Simulation summary

| Formula | Symmetry | Theory | Interband ε2 (3 eV) | Interband ε2 (5 eV) |
|---|---|---|---|---|
| cubic Ca-Ru-Sn compound Ca3Ru4Sn4 | I-43m | DFT-r2SCAN | 11 | 6.2 |